K<sub>2</sub>SiO<sub>3</sub> (Cmcm) was studied in r2SCAN, where its E<sub>f</sub> equals -2.52 eV per atom. Experimentally, K2SiO3 (orthorhombic) has a formation enthalpy of -1589.9 kJ/mol, or -2.7464 eV/atom (298 K).
Within r2SCAN, kullerudite (NiSe<sub>2</sub>) is found to have a shear modulus of 49 GPa and an E of 122 GPa.
Within r2SCAN+rVV10, a (110) slab of AgBa<sub>2</sub>O<sub>3</sub> (Immm) is found to have a surface energy γ of 0.69 J/m².
Within r2SCAN, V<sub>2</sub>O<sub>7</sub>Se (P2<sub>1</sub>2<sub>1</sub>2<sub>1</sub>) is found to have an E<sub>f</sub> of -1.90 eV per atom.
Within HSE06, Mg<sub>9</sub>(CN<sub>2</sub>)<sub>7</sub>(OH)<sub>2</sub>F<sub>2</sub> (P-3m1) is found to have a calculated band gap of 1.37 eV.
Within HSE06, gamma-MoBi<sub>2</sub>O<sub>6</sub> is found to have a min[E<sub>CB2</sub>(k) − E<sub>CB1</sub>(k)] for k near the CBM (HSE06, up to 5 eV) of 0.03 eV.
Within r2SCAN, half-Heusler SnPtHf is found to have a K<sub>0</sub> of 153 GPa.
Ir<sub>3</sub>Ni<sub>7</sub> (C2/m) was studied in r2SCAN, where its average volume per atom equals 11.8 Å^3/atom.
RbCa5Ta2Nb4O19 (Pmc21) was studied in r2SCAN, where its ρ<sub>calc</sub> equals 5.35 g/cm^3, its signed distance to the hull of all other phases (positive above) equals 33 meV atom⁻¹, its cohesive energy E<sub>c</sub> equals 6.55 eV per atom and its density of states at the Fermi energy equals 0.16 per eV per atom.
RaAg2GeS4 (I222) was studied in r2SCAN+rVV10, where its total magnetic moment per atom equals 0.00 μB/atom.
NdSc4BiSb4 (I4/m) was studied in r2SCAN, where its K<sub>0</sub> equals 66 GPa.
Within r2SCAN, Ti<sub>2</sub>Hf<sub>5</sub>Sc<sub>2</sub>N<sub>10</sub> (C2/m) is found to have a total magnetic moment per atom of 0.00 μB/atom.
Within r2SCAN, ZnCo<sub>2</sub> (P2<sub>1</sub>/m) is found to have a shear modulus of 63 GPa and an E of 168 GPa.
Within r2SCAN+U, V<sub>3</sub>NiY<sub>4</sub>O<sub>16</sub> (C222) is found to have a K<sub>0</sub> of 135 GPa.
Mo<sub>3</sub>HfCl<sub>10</sub> (C2/m) was studied in r2SCAN+rVV10, where its calculated band gap equals 3.03 eV.
A (001) slab of Be<sub>2</sub>Ta<sub>3</sub>Si (Fddd) was studied in r2SCAN, where its surface energy γ equals 2.87 J/m².
A (132) slab of CuAg<sub>2</sub>SeBr<sub>2</sub> (Imm2) was studied in r2SCAN, where its surface energy γ equals 0.18 J/m².
stannite SnCdCu<sub>2</sub>S<sub>4</sub> (I-42m) was studied in r2SCAN+rVV10, where its E<sub>f</sub> equals -0.53 eV per atom.
Within r2SCAN, a (11-1) slab of Nb<sub>6</sub>Ta<sub>6</sub>Cu<sub>13</sub>O<sub>36</sub> (C2/m) is found to have a surface energy γ of 0.67 J/m².
CsLaTa2O7 (Pmc21) was studied in HSE06, where its calculated smallest valence-to-conduction band separation at the same k-point equals 4.18 eV and its calculated electronic band gap E<sub>g</sub> with SOC included equals 4.18 eV.
Within r2SCAN+rVV10, TaSc<sub>3</sub>C<sub>3</sub> (I4<sub>1</sub>32) is found to have an E<sub>f</sub> of -0.75 eV per atom.
Within r2SCAN+rVV10, the (110) surface of RbScAl4CSe6 (F-43m) is found to have an ionisation energy of 5.80 eV.
Within r2SCAN, Ba2PtAu2 (Amm2) is found to have an average volume per atom of 29.5 Å^3/atom.
Within r2SCAN, a (101) slab of Ti<sub>5</sub>Si<sub>4</sub> (P4<sub>1</sub>2<sub>1</sub>2) is found to have a surface energy γ of 2.09 J/m².